Relaxed structures from a DFT study of Al on Ga's site at the As core of the 30° Shockley partial in GaAs (F-43m)

They can include metastable forms and reference structures, such as a clean host or a free molecule. Learned potentials proposed many of the starting structures, and made any amorphous part.

The defect in the dipole's cell (AlAs288Ga287), relaxed in r2SCAN:
576
Lattice="21.4436 -19.6645 0.9696 20.3312 19.6645 -0.8532 0 0 16.0337" pbc="T T T"
As 12.494 9.408 -0.36
Ga 28.723 10.224 -0.286
As 17.197 6.133 -0.183
As 24.152 6.121 -0.152
Ga 19.517 6.941 -0.151
Ga 26.458 6.935 -0.205
As 19.49 9.394 -0.164
As 26.427 9.387 -0.209
Ga 14.83 10.216 -0.233
Ga 21.806 10.207 -0.158
As 14.856 12.676 -0.206
As 21.914 2.85 -0.072
Ga 17.262 3.682 -0.118
Ga 24.219 3.669 -0.098
As 21.806 12.661 -0.122
Ga 17.188 13.488 -0.132
Ga 24.115 13.477 -0.15
As 24.137 15.932 -0.075
Ga 22.026 0.398 0.045
As 17.252 15.944 -0.046
Ga 19.582 16.778 -0.019
As 12.97 -0.456 0.142
Ga 15.215 0.414 0.053
Ga 26.861 -2.859 0.237
Ga 12.987 -2.917 0.288
As 29.295 -6.937 0.402
As 31.643 -3.585 0.395
Ga 10.73 -6.305 0.47
Ga 31.623 -6.067 0.495
As 10.757 -3.895 0.477
As 8.392 -7.007 0.596
Ga 6.1 -2.9 0.721
Ga 34 -2.807 0.861
As 6.138 -0.426 0.859
Ga 3.898 0.442 0.964
As 41.225 -0.423 1.099
Ga 38.935 0.412 1.16
As 4.223 2.881 1.2
As 34.163 -0.365 1.279
Al 6.584 3.675 1.271
As 6.638 6.136 1.373
Ga 34.489 3.747 1.505
As 34.526 6.19 1.536
Ga 8.98 6.931 1.558
Ga 11.328 10.256 1.618
As 11.428 2.81 1.681
As 32.19 2.995 1.675
As 13.69 6.132 1.721
Ga 29.909 6.995 1.672
As 29.892 9.435 1.694
As 9.582 -0.62 1.764
Ga 13.744 3.676 1.798
Ga 27.68 3.677 1.85
As 27.622 6.134 1.79
Ga 16.018 6.946 1.806
As 16.002 9.402 1.785
As 22.962 9.388 1.843
Ga 18.327 10.213 1.838
Ga 25.272 10.201 1.804
As 25.263 12.652 1.835
As 18.434 2.857 1.91
As 25.382 2.854 1.91
Ga 20.747 3.67 1.92
As 20.681 6.123 1.862
Ga 22.994 6.935 1.853
As 18.34 12.669 1.875
Ga 20.66 13.487 1.893
As 23.219 -0.421 2.048
As 30.043 -0.409 1.955
Ga 25.52 0.401 2.009
As 20.709 15.943 1.977
Ga 23.025 16.774 1.959
As 16.278 -0.415 2.114
Ga 11.766 0.397 2.075
Ga 18.576 0.408 2.069
As 18.73 -16.789 2.208
Ga 21.042 -15.957 2.175
As 21.043 -3.686 2.19
Ga 16.409 -2.868 2.217
Ga 23.356 -2.872 2.192
As 21.106 -13.502 2.251
Ga 16.498 -12.669 2.312
Ga 23.426 -12.684 2.261
As 16.502 -10.219 2.335
As 23.45 -10.228 2.289
Ga 18.811 -9.405 2.291
Ga 25.775 -9.415 2.332
As 18.789 -6.953 2.274
As 25.768 -6.958 2.307
Ga 21.101 -6.139 2.257
As 14.117 -3.704 2.307
As 28.052 -3.679 2.285
Ga 30.373 -2.822 2.321
Ga 14.156 -6.158 2.352
Ga 28.093 -6.135 2.378
Ga 9.556 -3.008 2.408
Ga 32.17 0.654 2.376
As 30.45 -10.258 2.484
Ga 11.876 -9.441 2.467
As 11.862 -6.998 2.496
As 32.794 -6.933 2.536
Ga 7.234 -6.201 2.615
As 7.251 -3.756 2.67
Ga 7.494 0.419 2.747
Ga 35.136 -6.149 2.757
As 35.191 -3.691 2.843
Ga 37.546 -2.889 2.937
As 2.833 -0.425 2.975
Ga 0.549 0.421 3.035
As 37.79 -0.436 3.146
Ga 35.507 0.367 3.243
As 7.805 2.832 3.261
As 35.617 2.856 3.46
Ga 10.177 3.586 3.611
As 10.165 6.072 3.595
Ga 33.379 6.989 3.561
As 12.495 9.407 3.649
Ga 31.084 3.846 3.689
As 31.05 6.261 3.68
Ga 12.493 6.933 3.699
Ga 28.737 10.223 3.719
As 14.927 2.855 3.846
As 28.841 2.86 3.842
As 17.191 6.126 3.826
Ga 26.466 6.947 3.8
As 19.491 9.393 3.844
As 26.433 9.398 3.798
Ga 14.828 10.222 3.777
As 14.847 12.684 3.806
As 21.918 2.853 3.934
Ga 17.254 3.672 3.895
Ga 24.221 3.67 3.909
As 24.16 6.124 3.854
Ga 19.513 6.938 3.858
Ga 21.808 10.21 3.851
As 21.817 12.667 3.885
Ga 17.179 13.489 3.882
Ga 24.131 13.486 3.857
As 24.182 15.946 3.93
Ga 22.062 0.402 4.043
Ga 28.913 0.379 3.98
As 17.234 15.944 3.974
Ga 19.562 16.775 3.995
As 19.767 -0.418 4.064
As 26.627 -0.423 4.057
Ga 15.057 0.411 4.087
As 22.184 -16.782 4.173
Ga 17.578 -15.963 4.23
Ga 24.513 -15.953 4.18
As 17.577 -3.69 4.218
As 24.531 -3.693 4.22
Ga 19.879 -2.869 4.185
As 12.733 -0.435 4.198
As 17.639 -13.505 4.299
As 24.585 -13.498 4.268
Ga 19.949 -12.683 4.264
Ga 26.918 -12.684 4.332
As 19.965 -10.227 4.292
Ga 22.282 -9.411 4.29
As 15.328 -6.963 4.341
As 22.266 -6.957 4.271
Ga 17.631 -6.142 4.28
Ga 24.586 -6.146 4.295
Ga 12.94 -2.884 4.3
Ga 26.849 -2.867 4.253
As 13.05 -10.24 4.438
As 26.951 -10.223 4.352
Ga 15.349 -9.412 4.351
As 29.299 -6.933 4.409
As 31.66 -3.583 4.4
Ga 29.285 -9.407 4.46
Ga 10.671 -6.141 4.488
Ga 31.629 -6.066 4.501
As 10.637 -3.661 4.5
As 8.384 -6.993 4.604
Ga 6.169 -2.901 4.722
As 6.415 -0.437 4.816
Ga 34.04 -2.845 4.854
Ga 4.09 0.417 4.937
Ga 32.256 0.649 4.861
As 41.153 -0.424 5.128
Ga 38.865 0.415 5.202
As 4.248 2.874 5.201
As 34.38 -0.431 5.274
Ga 6.597 3.677 5.262
As 6.648 6.139 5.367
Ga 34.511 3.753 5.484
As 34.535 6.193 5.544
As 32.228 2.975 5.638
Ga 8.988 6.931 5.559
Ga 11.329 10.258 5.625
As 11.388 2.787 5.716
As 13.678 6.115 5.734
Ga 29.903 7.005 5.71
As 29.89 9.442 5.715
Ga 13.725 3.652 5.817
Ga 27.671 3.682 5.828
As 27.617 6.138 5.798
Ga 16.01 6.937 5.814
As 15.998 9.395 5.791
Ga 18.326 10.208 5.845
Ga 25.27 10.196 5.814
As 25.258 12.646 5.85
As 30.243 -0.352 5.948
As 18.439 2.857 5.916
As 25.375 2.854 5.919
Ga 20.751 3.67 5.927
As 20.683 6.123 5.868
Ga 22.995 6.934 5.858
As 22.961 9.386 5.851
As 18.343 12.664 5.879
Ga 20.663 13.486 5.897
Ga 18.594 0.408 6.041
Ga 25.483 0.401 6.048
As 20.717 15.943 5.974
Ga 23.033 16.781 5.951
As 16.303 -0.42 6.06
As 23.193 -0.424 6.075
As 18.715 -16.786 6.221
Ga 21.031 -15.955 6.187
As 21.04 -3.687 6.205
Ga 16.411 -2.872 6.21
Ga 23.351 -2.874 6.204
As 21.101 -13.5 6.261
Ga 16.504 -12.666 6.318
Ga 23.421 -12.677 6.271
As 16.504 -10.217 6.348
As 23.451 -10.221 6.297
Ga 18.812 -9.404 6.302
Ga 25.777 -9.406 6.343
As 18.787 -6.952 6.288
As 25.776 -6.948 6.315
Ga 14.161 -6.161 6.346
Ga 21.099 -6.14 6.27
As 14.119 -3.709 6.285
As 28.075 -3.66 6.289
Ga 30.401 -2.784 6.319
Ga 11.626 0.385 6.271
Ga 11.877 -9.444 6.441
As 11.865 -7.003 6.437
Ga 28.105 -6.121 6.385
As 30.452 -10.258 6.49
As 32.79 -6.932 6.546
Ga 7.228 -6.213 6.634
Ga 9.523 -3.008 6.625
As 7.225 -3.773 6.716
Ga 35.13 -6.146 6.777
As 35.175 -3.688 6.879
As 2.871 -0.416 6.913
Ga 7.351 0.436 6.946
Ga 37.526 -2.878 6.958
Ga 0.581 0.421 6.991
As 37.706 -0.418 7.202
As 9.517 -0.614 7.255
Ga 35.411 0.444 7.334
As 7.758 2.855 7.29
As 35.6 2.902 7.481
Ga 10.148 3.606 7.631
As 10.156 6.084 7.606
Ga 33.372 6.994 7.567
Ga 31.085 3.728 7.675
As 31.07 6.181 7.677
Ga 12.49 6.936 7.708
As 12.495 9.409 7.657
Ga 28.723 10.224 7.731
As 28.813 2.884 7.839
As 17.197 6.133 7.833
Ga 26.458 6.935 7.811
As 26.427 9.387 7.808
Ga 14.83 10.216 7.784
As 14.856 12.676 7.811
Ga 29 0.44 7.913
As 14.95 2.853 7.853
As 21.914 2.85 7.945
Ga 17.263 3.683 7.899
Ga 24.219 3.669 7.919
As 24.152 6.121 7.865
Ga 19.518 6.941 7.866
As 19.49 9.394 7.853
Ga 21.806 10.207 7.859
As 21.806 12.662 7.895
Ga 17.188 13.488 7.885
Ga 24.116 13.477 7.867
As 24.138 15.932 7.941
As 26.7 -0.411 8.033
As 17.252 15.944 7.971
Ga 19.582 16.778 7.997
As 19.724 -0.416 8.082
Ga 15.216 0.414 8.07
Ga 22.026 0.398 8.062
As 22.193 -16.783 8.172
Ga 17.578 -15.958 8.247
Ga 24.521 -15.954 8.181
As 17.561 -3.685 8.229
As 24.541 -3.685 8.226
Ga 19.866 -2.867 8.195
As 12.97 -0.456 8.159
As 17.639 -13.501 8.31
As 24.587 -13.499 8.268
Ga 19.949 -12.682 8.275
Ga 26.922 -12.694 8.334
As 19.969 -10.226 8.301
Ga 22.285 -9.409 8.299
As 22.272 -6.954 8.279
Ga 17.619 -6.139 8.29
Ga 24.592 -6.139 8.302
Ga 12.988 -2.917 8.305
Ga 26.861 -2.859 8.254
As 13.028 -10.22 8.447
As 26.952 -10.23 8.358
Ga 15.337 -9.411 8.361
As 15.312 -6.959 8.352
As 29.295 -6.936 8.418
As 31.643 -3.585 8.412
Ga 29.284 -9.41 8.467
Ga 10.73 -6.305 8.487
Ga 31.623 -6.067 8.512
As 10.757 -3.896 8.494
As 8.392 -7.007 8.613
Ga 6.1 -2.9 8.737
Ga 34 -2.807 8.878
As 6.14 -0.426 8.875
Ga 3.902 0.444 8.982
As 41.224 -0.423 9.115
Ga 38.935 0.412 9.177
As 4.219 2.886 9.22
As 34.162 -0.365 9.295
Ga 6.58 3.689 9.284
As 6.637 6.146 9.386
Ga 34.488 3.747 9.522
As 34.526 6.19 9.552
Ga 8.982 6.931 9.574
Ga 11.329 10.255 9.634
As 11.428 2.81 9.7
As 32.19 2.995 9.691
As 13.69 6.132 9.738
Ga 29.909 6.995 9.689
As 29.892 9.435 9.711
As 9.583 -0.621 9.78
Ga 13.744 3.676 9.815
As 27.622 6.134 9.807
Ga 16.019 6.946 9.822
As 16.002 9.402 9.802
Ga 25.272 10.201 9.821
As 18.434 2.857 9.927
As 25.382 2.854 9.927
Ga 20.747 3.671 9.937
Ga 27.68 3.677 9.867
As 20.681 6.123 9.879
Ga 22.993 6.935 9.87
As 22.962 9.388 9.859
Ga 18.327 10.213 9.855
As 18.34 12.669 9.892
As 25.264 12.653 9.852
Ga 20.66 13.487 9.91
As 30.042 -0.409 9.972
Ga 25.52 0.402 10.026
As 20.71 15.943 9.994
Ga 23.025 16.774 9.975
As 16.278 -0.415 10.131
As 23.219 -0.421 10.065
Ga 11.766 0.397 10.092
Ga 18.576 0.408 10.086
As 18.73 -16.789 10.225
Ga 21.041 -15.957 10.192
As 21.043 -3.686 10.207
Ga 16.409 -2.868 10.234
Ga 23.356 -2.871 10.209
As 21.106 -13.502 10.268
Ga 16.498 -12.669 10.329
Ga 23.426 -12.684 10.278
As 23.45 -10.227 10.306
Ga 18.811 -9.405 10.308
As 18.789 -6.953 10.291
As 25.768 -6.957 10.324
Ga 21.101 -6.139 10.274
As 14.117 -3.704 10.324
As 28.052 -3.679 10.302
Ga 30.373 -2.821 10.338
As 16.502 -10.219 10.352
Ga 25.774 -9.414 10.35
Ga 14.156 -6.158 10.369
Ga 28.093 -6.135 10.395
Ga 9.556 -3.009 10.425
Ga 32.17 0.654 10.393
As 30.45 -10.257 10.501
Ga 11.877 -9.441 10.484
As 11.862 -6.998 10.513
As 32.793 -6.933 10.552
Ga 7.234 -6.201 10.632
As 7.251 -3.756 10.687
Ga 35.135 -6.149 10.774
Ga 7.494 0.416 10.761
As 35.191 -3.692 10.86
Ga 37.546 -2.89 10.954
As 2.832 -0.425 10.991
Ga 0.548 0.421 11.052
As 37.79 -0.436 11.163
Ga 35.507 0.367 11.26
As 7.796 2.829 11.275
As 35.616 2.856 11.476
Ga 10.171 3.589 11.626
As 10.164 6.073 11.611
Ga 33.379 6.989 11.577
Ga 31.084 3.846 11.706
As 31.05 6.261 11.696
Ga 12.493 6.933 11.716
As 12.495 9.407 11.667
Ga 28.737 10.223 11.736
As 17.191 6.126 11.843
Ga 26.465 6.947 11.817
As 26.433 9.399 11.815
Ga 14.827 10.221 11.794
As 14.847 12.683 11.823
As 14.927 2.855 11.863
As 28.841 2.86 11.859
Ga 17.254 3.672 11.912
Ga 24.221 3.67 11.925
As 24.16 6.124 11.871
Ga 19.513 6.938 11.875
As 19.491 9.393 11.861
Ga 21.808 10.21 11.868
As 21.817 12.667 11.901
Ga 17.179 13.489 11.899
Ga 24.131 13.487 11.874
As 24.181 15.946 11.947
Ga 28.913 0.379 11.997
As 21.918 2.853 11.951
As 17.234 15.944 11.991
Ga 19.562 16.775 12.012
As 19.767 -0.418 12.081
As 26.627 -0.423 12.074
Ga 15.057 0.411 12.104
Ga 22.062 0.402 12.06
As 22.183 -16.782 12.19
Ga 17.577 -15.964 12.247
Ga 24.511 -15.951 12.201
As 17.578 -3.69 12.235
As 24.531 -3.693 12.237
Ga 19.879 -2.869 12.202
As 12.733 -0.435 12.214
As 17.639 -13.505 12.315
As 24.584 -13.497 12.286
Ga 19.949 -12.683 12.281
As 19.965 -10.227 12.309
Ga 22.282 -9.411 12.307
As 22.266 -6.957 12.288
Ga 17.631 -6.142 12.297
Ga 24.586 -6.146 12.312
Ga 12.94 -2.884 12.317
Ga 26.849 -2.867 12.271
Ga 26.917 -12.685 12.35
As 26.951 -10.223 12.369
Ga 15.349 -9.412 12.368
As 15.328 -6.963 12.358
As 29.299 -6.933 12.426
As 31.66 -3.583 12.417
As 13.05 -10.24 12.455
Ga 29.285 -9.406 12.477
Ga 10.671 -6.141 12.504
Ga 31.629 -6.066 12.518
As 10.637 -3.661 12.517
As 8.384 -6.993 12.621
Ga 6.169 -2.902 12.739
As 6.415 -0.437 12.832
Ga 34.04 -2.845 12.871
Ga 32.256 0.649 12.878
Ga 4.088 0.417 12.954
As 41.152 -0.424 13.145
Ga 38.865 0.415 13.219
As 4.247 2.873 13.218
As 34.38 -0.431 13.291
Ga 6.596 3.676 13.275
As 6.647 6.137 13.384
Ga 34.511 3.752 13.501
As 34.535 6.193 13.561
Ga 8.987 6.93 13.576
Ga 11.328 10.257 13.642
As 11.386 2.788 13.731
As 32.228 2.975 13.655
Ga 29.903 7.005 13.727
As 29.89 9.442 13.731
Ga 13.724 3.652 13.833
Ga 27.671 3.682 13.845
As 13.678 6.115 13.752
As 27.617 6.138 13.815
Ga 16.01 6.937 13.831
As 15.998 9.395 13.807
Ga 25.27 10.196 13.831
As 18.439 2.857 13.933
As 25.375 2.854 13.936
Ga 20.75 3.67 13.944
As 20.683 6.123 13.885
Ga 22.995 6.934 13.875
As 22.961 9.386 13.867
Ga 18.325 10.208 13.862
As 25.257 12.646 13.867
As 18.343 12.664 13.896
Ga 20.663 13.486 13.913
As 30.243 -0.352 13.965
As 20.717 15.942 13.991
Ga 23.032 16.78 13.968
As 16.303 -0.421 14.077
As 23.193 -0.424 14.092
Ga 18.594 0.408 14.058
Ga 25.483 0.401 14.065
As 18.715 -16.786 14.237
Ga 21.03 -15.955 14.204
As 21.04 -3.687 14.222
Ga 16.411 -2.873 14.227
Ga 23.351 -2.874 14.221
As 21.102 -13.5 14.278
Ga 16.504 -12.666 14.335
Ga 23.422 -12.677 14.289
As 23.451 -10.221 14.315
Ga 18.812 -9.405 14.319
As 18.787 -6.952 14.305
As 25.776 -6.949 14.332
Ga 21.099 -6.14 14.287
As 14.119 -3.709 14.302
As 28.075 -3.66 14.306
Ga 30.401 -2.784 14.336
Ga 11.627 0.386 14.288
As 16.504 -10.217 14.365
Ga 25.777 -9.407 14.361
Ga 14.161 -6.161 14.363
Ga 28.105 -6.121 14.402
As 30.451 -10.259 14.507
Ga 11.877 -9.444 14.458
As 11.865 -7.002 14.454
As 32.79 -6.932 14.563
Ga 9.523 -3.008 14.642
Ga 7.228 -6.213 14.651
As 7.225 -3.773 14.733
Ga 35.13 -6.147 14.794
As 35.175 -3.688 14.896
As 2.87 -0.418 14.929
Ga 37.526 -2.878 14.975
Ga 0.58 0.421 15.008
Ga 7.351 0.431 14.962
As 37.706 -0.418 15.219
As 9.518 -0.614 15.272
As 7.755 2.851 15.305
Ga 35.411 0.444 15.351
As 35.6 2.902 15.497
Ga 10.146 3.604 15.646
As 10.154 6.083 15.623
Ga 33.372 6.994 15.584
Ga 31.086 3.728 15.692
As 31.07 6.181 15.694
Ga 12.489 6.935 15.725
Ga 29 0.44 15.93
As 14.949 2.853 15.869
As 28.814 2.884 15.856
As 19.724 -0.416 16.099
As 26.7 -0.411 16.05
As 22.191 -16.783 16.188
Ga 24.519 -15.956 16.2
As 17.561 -3.685 16.245
As 24.541 -3.685 16.243
Ga 19.866 -2.867 16.212
Ga 17.578 -15.958 16.264
As 17.639 -13.501 16.327
As 24.589 -13.5 16.286
Ga 19.949 -12.682 16.292
As 19.969 -10.226 16.318
Ga 22.285 -9.409 16.317
As 22.272 -6.954 16.296
Ga 17.619 -6.139 16.307
Ga 24.592 -6.14 16.319
Ga 26.925 -12.697 16.356
As 26.952 -10.233 16.374
Ga 15.337 -9.411 16.377
As 15.312 -6.959 16.369
As 13.028 -10.22 16.464
Ga 29.284 -9.411 16.485
